Task: estimate the r²SCAN on r²SCAN+rVV10 geometries result for intact adsorbed SiHMe3 on bare Cu(111) surface (θ = 1.14 nm⁻²).
Answer: work function with the adsorbate 3.90 eV

Task: estimate the r2SCAN meta-GGA result for a Si dangling bond (backed by three Si) near the interface of HfO2/SiO2 on Si(001) (0.6 Å into the Si from interface 4, the lower (001) face of Si against SiO2, total charge 0, reaction: Si-F + H2O → Si-OH + HF) (remark: one path at one site in one model; not checked against measurements).
Answer: forward barrier 1.33 eV, reverse barrier 1.01 eV and reaction energy (final less initial state) 0.32 eV

Task: estimate the DFT (PBEsol) result for Cu transport along the (10-13)/[1-210] symmetric tilt grain boundary in hexagonal close-packed Ru (remark: the same calculation in r2SCAN missed its lab check).
Answer: migration barrier of the pair of substitutional Cu and a vacancy on Ru sites (along [1-210]) 1.19 eV and migration barrier of the pair of substitutional Cu and a vacancy on Ru sites (along [30-3-2]) 3.09 eV

Task: estimate the r2SCAN meta-GGA result for GaN with 8.33% cation-site Lu doping in the layered-hexagonal (h-BN-type) phase, layers held planar (-1% biaxial strain relative to the wurtzite phase's (0001) plane, one Ga44Lu4N48 SQS cell) (remark: not checked against measurements).
Answer: energy relative to the wurtzite film 553.4 meV per formula unit

Q: What does r²SCAN+rVV10 give for an antiparallel bilayer of WS2 in AbA CbC stacking (sites lettered from the bottom, anions in capitals)?
A: The interlayer spacing between the facing atomic planes is 3.214 Å, the interlayer shear mode of rigid layers is 12.4 cm-1 and the interlayer breathing mode of rigid layers is 26.9 cm-1.

Task: estimate the r²SCAN-D4//ωB97X-D3(BJ) result for the gas-phase dissociative electron attachment e⁻ + GePhCl3 → GePhCl2⁻ + Cl (remark: not checked against measurements).
Answer: thermochemical threshold energy at 0 K 0.98 eV

Q: What does HSE06 hybrid DFT give for an O vacancy with added N near the interface of amorphous Al2O3 on bixbyite In2O3(001) (7.3 Å into the bixbyite In2O3 from interface 1) (remark: one site in one model)?
A: The net spin moment (charge state +3) is 2 μB, the length of the N atom's shortest bond, to O (charge state +3) is 1.249 Å, the intrinsic atomic orbital (IAO) charge of the N atom (charge state +3) is -0.06 e and the largest Hirshfeld spin of one atom, on N (charge state +3) is 1.10 μB.

Task: estimate the ωB97M-V//PBE0-D3(BJ) result for the gas-phase reaction Si(tBu)(OMe)3 → Si(OMe)3 + tBu.
Answer: bond dissociation enthalpy at 298 K 372.4 kJ/mol, Gibbs energy of reaction at 298 K and 1 bar 311 kJ/mol, Gibbs energy of reaction at 500 K and 1 bar 270 kJ/mol and Gibbs energy of reaction at 700 K and 1 bar 229 kJ/mol

Q: What does rev-vdW-DF2 give for Ni(CO)3 adsorbed on Si-terminated NiSi2(111) (remark: this method missed its lab check)?
A: The formation energy (against Ni(s), CH4(g), H2O(g) and H2(g)) is 5.14 eV.

Q: What does r²SCAN+rVV10//rev-vdW-DF2 give for ScHCl2(ads) → ScCl2(ads) + H(ads) on Al3Sc(111) with mixed Al/Sc termination (remark: the same calculation in rev-vdW-DF2 missed its lab check)?
A: The activation barrier from the adsorbed reactant is 0.21 eV.

Q: What does DD-PBE0 on HSE06 geometries give for carbon replacing oxygen next to an oxygen vacancy in baddeleyite-type HfO2 (charge -1, spin 1/2, on the O site with 4 Hf at a mean 2.20 Å and the O site with 3 Hf at a mean 2.08 Å, about C1 symmetry, nucleus: Hf with 7 O at 2.05 to 2.26 Å, 3.37 Å from the atom with the most spin) (remark: hardly checked against measurements for such a metal; the orbital term is left out, and may be large; the isotropic part lacks core polarization)?
A: The isotropic ¹⁷⁷Hf hyperfine coupling a is 19.6 MHz and the axial ¹⁷⁷Hf hyperfine coupling b (A∥ = a + 2b) is 0.45 MHz.

Q: What does r2SCAN meta-GGA give for diffusion of interstitial hydrogen in Nb (Im-3m, cubic) (highest saddle point along the three-dimensional migration path, H with 5 Nb in its first coordination shell) (remark: rough, from a coarse k-mesh)?
A: The relaxation volume is 3.2 Å³.

Q: What does DD-PBE0 on HSE06 geometries give for interstitial P in zinc-blende InP (F-43m) (charge 0, spin 1/2, about Cs symmetry, nucleus: In with 4 P at 2.45 to 2.60 Å, 2.45 Å from the atom with the most spin) (remark: the isotropic part lacks core polarization)?
A: The isotropic ¹¹⁵In hyperfine coupling a is -81.9 MHz and the axial ¹¹⁵In hyperfine coupling b (A∥ = a + 2b) is -4.14 MHz.

Q: What does DD-PBE0 on HSE06 geometries give for an oxygen vacancy in hexagonal La2O3 (charge -2, spin 1, on the O site with 4 La at a mean 2.39 Å, about C3v symmetry, nucleus: La with 7 O at 2.36 to 2.78 Å, 5.43 Å from the atom with the most spin, mean of 3 alike)?
A: The net spin on the atom (in its Voronoi cell) is 0.032 electrons.

Task: estimate the LAK on r²SCAN geometries result for an In atom (neighbours O at 2.10, 2.14, 2.20, 2.28, 2.29 and 2.32 Å; nearest metal Zn at 3.01 Å; 3.93 Å from the defect) at an O vacancy (charge +1; the missing O was bonded to 1 In, 1 Ga and 2 Zn; nearest metals Ga at 1.9 Å, Zn at 2.3 Å, In at 2.4 Å, Zn at 2.4 Å and In at 3.6 Å) in am-InGaZnO4 (remark: not checked against measurements; a learned potential made the glass; it may ionize in a larger cell; the isotropic part lacks core polarization; this form is never the stable one in HSE06).
Answer: isotropic ¹¹⁵In hyperfine coupling 64.8 MHz, principal ¹¹⁵In hyperfine value (smallest in size) 62.7 MHz, principal ¹¹⁵In hyperfine value (middle in size) 63.1 MHz and principal ¹¹⁵In hyperfine value (largest in size) 68.4 MHz

Task: estimate the r²SCAN+rVV10 result for the etch step *NH2 + *NH → *N + NH3(g) (NH3 forming from NH2 and a neighbouring NH; once the site has reacted with 3 HF) on bare beta-Si3N4(0001) (surface area of 1.50 nm² per cell) (remark: not checked against measurements; the initial surface may have a lower form; the surface is metastable, as it has a lower form).
Answer: reaction energy (to the separated products) 2.25 eV and reaction energy (to the adsorbed products, before desorption) -0.22 eV